First-principles data

Crystal	System	Functional	Remark	Result
Sc in place of one Al atom 5.7 Å below the Al-terminated NiAl(100) surface	-	BEEF-vdW on rescaled rev-vdW-DF2 geometries	the same calculation in rev-vdW-DF2 missed its lab check on pure metals; the clean slab may be magnetic	E_sub (Sc replacing Al, solid Sc and Al as references) 0.56 eV
SiO2(101) (α-cristobalite, single SiOH: 4.9 nm⁻²)	C atom (bonded to H, 2 C and Sc; C-C 1.42 to 1.43 Å, C-Sc 2.44 Å) of intact adsorbed Sc(MeCp)3, coverage 0.61 per nm²	PBEsol ΔSCF on r2SCAN+rVV10 geometries	not checked against measurements; partly dissociated, with a bond stretched by over 18%	core-level C 1s binding-energy shift (relative to C bonded to H, 2 C and Sc in gaseous Sc(MeCp)3, 1.41, 1.41 and 2.50 Å from its heavy neighbours) -1.03 eV
hydroxylated monoclinic HfO2(-111), with 2.3 terminal OH and 2.3 bridging OH per nm²	Co atom (bonded to 5 C and Co; one of 2 alike) of intact adsorbed dicobalt hexacarbonyl tert-butylacetylene, coverage 0.76 per nm²	r2SCAN on r2SCAN+rVV10 geometries	-	Bader effective charge of cobalt in the ground state 0.56 e
the reaction Al(N(CH3)2)2(EtCp)* → Al(N(CH3)2)2* + (EtCp)* on Al/Ir-terminated IrAl(110)	-	rev-vdW-DF2	this method missed its lab check; an adsorbate's ring lies on the surface, and has nearly left its metal	energy barrier for the surface reaction from the adsorbed initial state 0.69 eV
amorphous InGaZnO4	O atom (bonded to 2 In and 1 Ga; 2.58 Å from the defect) at interstitial H (charge +1; as a hydroxyl; nearest metals In at 2.5 Å, Zn at 2.5 Å, Zn at 2.5 Å, Ga at 2.8 Å and Zn at 3.1 Å)	r2SCAN meta-GGA	such values missed their lab check; a learned potential made the glass	C_Q(¹⁷O) 3.50 MHz; electric-field-gradient (EFG) asymmetry η 0.72
a-InGaO (In:Ga = 1:2)	Ga atom (bonded to 4 O at 1.82 to 1.88 Å), defect-free, quenched sample 7	r2SCAN with semicore states	such values missed their lab check; a learned potential made the glass	⁷¹Ga NMR quadrupolar coupling parameter C_Q -21.5 MHz
amorphous In-Ga-Zn oxide (In:Ga:Zn = 3:2:1)	In atom (bonded to 6 O; 3.77 Å from the defect) at an O vacancy holding one H (charge +1; as H on metal; the missing O was bonded to 1 In, 1 Ga and 1 Zn; nearest metals Ga at 1.8 Å, In at 2.1 Å, Zn at 2.3 Å, Ga at 3.1 Å and In at 3.7 Å)	r2SCAN meta-GGA	not checked against measurements; a learned potential made the glass; without the cell's charged background, about 0.2 eV higher per unit of positive charge; with the core hole its sign may differ	initial-state indium 1s core-electron binding energy minus its mean value in the film without defects 0.15 eV; initial-state In 1s core-level binding energy shift relative to the same atom in the defect-free structure 0.13 eV
3C-SiC (F-43m) with Be on 3.12% of the Si sites (1.5×10²¹ cm⁻³)	periodic array of neutral dopants, at the undoped r2SCAN lattice, site symmetry 3m, no spin-orbit coupling	HSE06 on r2SCAN geometries	not checked against measurements; another form is close in energy, and other methods may prefer it; its carriers are neither clearly free nor bound; the valence band edge is ill-defined	calculated ⟨EIB⟩ − EV of the lowest minority-spin gap impurity band 0.20 eV; calculated lower edge of the lowest minority-spin in-gap impurity band relative to the VBM 0.09 eV; calculated upper band edge of the lowest minority-channel dopant band within the bandgap, referenced to the VBM 0.36 eV; occupancy of the lowest minority-spin impurity band in the band gap 21 %; share on Be of the lowest minority-spin impurity band in the gap 7 %; lowest minority-spin in-gap IB weight on Be's neighbors 28 %
Pt on Ru's site in amorphous Ru80P20	mean over sites	RPBE on r2SCAN geometries	not checked against measurements; a learned potential made the glass; sites were chosen for an easy hop of the host's atom	binding energy with an adjacent ruthenium vacancy, positive when binding is favorable 0.24 eV; vacancy-mediated migration barrier into an adjacent Ru vacancy 0.93 eV
H loss from adsorbed H2O2 to give OOH* and H* on Mo(110) after preadsorption of 2.3 C5H5 per nm²	1.75 nm² cell	optB88-vdW//rev-vdW-DF2	the same calculation in rev-vdW-DF2 missed its lab check on clean surfaces' barriers; only an estimate, as no saddle converged; a reactant or product has no intact minimum	transition-state energy relative to the gas-phase reactant -1.55 eV
clean Si(100)-p(2×2) surface with asymmetric dimers	Si atom (in Cl2Si; bonded to 2 Cl, and to 2 Si of the surface) of the adsorbed product of the step SiCl3* → SiCl2* + Cl* (earlier: Si2Cl6 dissociates at its bond to SiCl3; SiCl3 = trichlorosilyl), coverage 0.85 per nm²	HSE06 ΔSCF on r2SCAN+rVV10 geometries	not checked against measurements; the product may have lower forms	Si 2p3/2 XPS chemical shift referenced to the Si atom bonded to Si and 3 Cl in the free Si2Cl6 molecule -2.99 eV
perovskite BaTiO3 with 2 La for Ba and 2 Sc for Ti in 8 formula units	one quasi-random cell, stress-free, space group Cm, pseudocubic axes a ≤ b ≤ c	DFT-LDA	the same calculation in PBEsol on the r2SCAN+rVV10 structure missed its lab check	high-frequency dielectric constant along a 5.90; high-frequency dielectric constant along b 5.81; high-frequency dielectric constant along c 5.81